With Boltzmann equation in r2SCAN, we obtain for LiVF6 (R-3, no. 148) (temperature: 600) a mean width of the phonons, as a share of their frequency, at 600 K by the Boltzmann equation in r2SCAN of 27.50 %.